| compound | space group | theory | calculated change of the functional's gap to the half-Heusler form [eV] | change of volume to the half-Heusler form [%] |
|---|---|---|---|---|
| NaMgAs | P4/nmm | the relaxation of a second structure type (r²SCAN+rVV10) | -0.13 | 0.0 |